Calculated properties

thortveitite-type manganese pyrophosphate
functional: r²SCAN+U
formation energy: -2.5 eV/atom

Mg5Se2Te3 [I-4m2]
functional: r2SCAN
shear modulus: 15 GPa
Young's modulus: 40 GPa

LaLiPd2(012) slab [Pmmn]
functional: r2SCAN
work function: 3.0 eV

CaMg8Te12Zn3 [P1]
functional: r²SCAN+rVV10
net magnetic moment: 0.0 μB/atom

BaCuLaTe3 [Pnma]
functional: r²SCAN+rVV10
net magnetic moment: 0.0 μB/atom

Ag2InBS4 [I-4]
functional: HSEsol
formation energy: -0.5 eV/atom

Mn2O6Sr3 [I4/mmm]
functional: r2SCAN
bulk modulus: 129 GPa

F48Ge3S8Tc [C2/m]
functional: r²SCAN+rVV10
formation energy: -2.1 eV/atom